First-principles data

formula	case	functional	remark	C_Q (e²qQ/h) of ¹⁷O [MHz]	η$_{Q}$
amorphous InGaZnO4	O atom (bonded to 4 Zn; 3.94 Å from the defect) at interstitial H (charge +1; as a hydroxyl; nearest metals Zn at 2.4 Å, Ga at 2.5 Å, In at 2.8 Å, In at 2.9 Å and Zn at 2.9 Å)	r²SCAN	such values missed their lab check; a learned potential made the glass; includes a lasting rearrangement of the glass; the sign means little, as η is near 1	1.63	0.96